Within PBE, Sn₃CGe₂ (112̄0) (P3m1, #156) (slab thickness = 8.3 Å) (remark: doubtful: the gap is so narrow that the bands may be crossed or inverted) is found to have a calculated band gap Eg of 0.13 eV.